- Y2Rh5P2 (P4/mmm, tetragonal), Te substitutional on P, site fraction 1/8: r2SCAN+SOC density of states within about 0.4 eV of the Fermi energy 0.445 states/eV per atom
- Sr2Pd3AlSi4 (P-4m2), neutral Al interstitial, 30-atom cell: PBEsol density of states within about 0.4 eV of the Fermi energy 0.331 states/eV per atom
- Mg6ZnGa (I4/mmm, tetragonal), Li substitutional on Ga, site fraction 1/5: PBEsol density of states within about 0.4 eV of the Fermi energy 0.375 states/eV per atom
- YRhAuAg (Pmmm, orthorhombic), Li substitutional on Ag, site fraction 1/8: HISS (remark: doubtful) density of states within about 0.4 eV of the Fermi energy 0.180 states/eV per atom
- TiRuAl5 (P4/mmm, tetragonal), Hf substitutional on Ti, site fraction 1/4: r2SCAN density of states within about 0.4 eV of the Fermi energy 0.383 states/eV per atom
- RuRhPtAl3 (Amm2, orthorhombic): r2SCAN-L density of states within about 0.4 eV of the Fermi energy 0.235 states/eV per atom
- Mn5Ni (P-62m, hexagonal), Al substitutional on Ni, doped with 16.7% aluminum: r2SCAN+rVV10 density of states within about 0.4 eV of the Fermi energy 1.155 states/eV per atom
- MgLa2Ni4Ge3 (P-4m2, tetragonal), neutral Ni antisite on the La site, 30-site supercell: AM05 density of states within about 0.4 eV of the Fermi energy 0.708 states/eV per atom
- Ti2C (I4_1/amd, tetragonal), Zn substitutional on Ti, site fraction 1/16: r2SCAN density of states within about 0.4 eV of the Fermi energy 0.570 states/eV per atom
- Ti4SiC2Sb (P-6m2, hexagonal), neutral Sb monovacancy, 32-site supercell: r2SCAN density of states within about 0.4 eV of the Fermi energy 0.508 states/eV per atom
- PdPt3Cu4 (Im-3m): LDA (remark: doubtful: the average over energy may be far from the value at the Fermi level itself, and can even change the other way) density of states within about 0.4 eV of the Fermi energy 1.186 states/eV per atom
- Au6Cu5 (Immm, orthorhombic), Ag substitutional on Au (next to 5 Au and 6 Cu), site fraction 1/18: r2SCAN (remark: doubtful: the cells may differ in a second way, such as a distortion that only some of them made, so their differences needn't come from the stated change) density of states within about 0.4 eV of the Fermi energy 0.285 states/eV per atom
- mitrofanovite Pt3Te4, I substitutional on Te (site 2 of 2), site fraction 1/16: HSE06+D3(BJ) density of states within about 0.4 eV of the Fermi energy 0.268 states/eV per atom
- RhAl2 (P-62m, hexagonal): LDA density of states within about 0.4 eV of the Fermi energy 0.293 states/eV per atom
- La5Ag3 (P4/mmm): OFR2 density of states within about 0.4 eV of the Fermi energy 1.250 states/eV per atom
- Fe12Ir2AlSn (P2/m, monoclinic): PBEsol density of states within about 0.4 eV of the Fermi energy 0.846 states/eV per atom, near-E_F spin polarization -20.87 %, Voigt–Reuss–Hill shear modulus 76.67 GPa, modulus of elasticity (Hill average) 204.0 GPa, max. atomic spin moment m_s 2.545 Bohr magnetons, mixing enthalpy with respect to R-3m Fe6IrAl and R-3m Fe6IrSn 2.127 meV/atom